Calculated properties

- amorphous HfO2 surface with 6.7 F atoms per nm², reaction Ru(EtCp)2 → Ru(EtCp)* + EtCp* (Ru(EtCp)2 = bis(ethylcyclopentadienyl)ruthenium) at a full inhibitor layer of aniline (bound by aniline → aniline*; 3.3 per nm²), supercell area of 1.19 nm²: rev-vdW-DF2//r2SCAN+rVV10 (remark: not checked against measurements; from a constrained structure, not a true saddle; one patch of a glass that a learned potential made; the slab has a lower form) E_TS relative to the separated reactants 3.88 eV, ΔE‡ (from the adsorbed state) 4.63 eV
- O-terminated TiN(111) with 1 ML O on the sites of the next N layer and H on 1/3 of the O atoms, reaction O-H* + Ru(cymene)(chd) → O-Ru(chd)(cymene·H)* (Ru(cymene)(chd) = (1,3-cyclohexadiene)(p-cymene)ruthenium), supercell area of 0.93 nm²: RPBE//r2SCAN+rVV10 (remark: r2SCAN+rVV10 missed its lab check on barriers; from a constrained structure, not a true saddle) E_TS relative to the separated reactants 2.31 eV
- W (110), bare, reaction Mo(C6H6)2 → Mo(C6H6)* + C6H6* at a full inhibitor layer of butanethiol (bound by BuSH → C4H9S* + ½ H2; 6.1 per nm²), supercell area of 1.48 nm²: optB88-vdW//r2SCAN+rVV10 (remark: not checked against measurements; a structure isn't fully relaxed; from a constrained structure, not a true saddle; the inhibitors move aside, over an unknown barrier) E_TS relative to the separated reactants 8.72 eV, transition-state energy difference between the inhibited and uninhibited surfaces (inhibited − uninhibited, each at its best site) 11.49 eV
- dried amorphous SiO2, with strained, exposed Si and 1.4 free OH per nm², reaction Ru(tmm)(CO)3 → Ru(tmm)(CO)2* + CO (Ru(tmm)(CO)3 = tricarbonyl(trimethylenemethane)ruthenium) at a full inhibitor layer of (dimethylamino)trimethylsilane (bound by SiMe3(NMe2) → SiC3H9* + C2H6N*; 0.7 per nm²), 1.45 nm² cell: rev-vdW-DF2//r2SCAN+rVV10 (remark: not checked against measurements; one patch of a glass that a learned potential made; the slab has a lower form) E_TS relative to the separated reactants 0.98 eV, ΔE‡ (from the adsorbed state) 1.56 eV, transition-state energy difference between the inhibited and uninhibited surfaces (inhibited − uninhibited, each at its best site) -0.31 eV, ΔE, separated reactants → adsorbed products 0.77 eV, overall energy change of reaction from isolated reactants to isolated products 0.94 eV
- Ru (0001), bare, reaction C4H11OSi* + H2 → SiMe3(OMe) + H* at a full inhibitor layer of methoxytrimethylsilane (bound by SiMe3(OMe) → SiC4H11O* + ½ H2; 2.5 per nm²), supercell area of 1.57 nm²: RPBE//r2SCAN+rVV10 (remark: r2SCAN+rVV10 missed its lab check on layers' densities and losses; a barrierless path may exist; a higher saddle may lie on the way; some of the layer's molecules broke further as it was packed) E_TS relative to the separated reactants 0.29 eV, greatest barrier out of a local minimum on the reaction path 0.80 eV
- Cu (111), bare, reaction Ru(EtCp)(dmpd) → C14H19Ru* + H* (by C-H scission; Ru(EtCp)(dmpd) = (2,4-dimethylpentadienyl)(ethylcyclopentadienyl)ruthenium) at a full inhibitor layer of 3-hexyne (bound by hexyne → C6H9* + ½ H2; 2.7 per nm²), less one molecule per cell,, supercell area of 1.48 nm²: rev-vdW-DF2//r2SCAN+rVV10 (remark: not checked against measurements; an unconfirmed saddle; the inhibitors move aside, over an unknown barrier) E_TS relative to the separated reactants 0.95 eV, ΔE‡ (from the adsorbed state) 1.77 eV, transition-state energy difference between the inhibited and uninhibited surfaces (inhibited − uninhibited, each at its best site) 0.62 eV